Simulation summary

[r2SCAN] LaLu3Se4F4 [Imm2]: formation energy = -3.11 eV per atom
[WC] K2HgSe [Fm-3m, No. 225]: formation energy = -0.75 eV per atom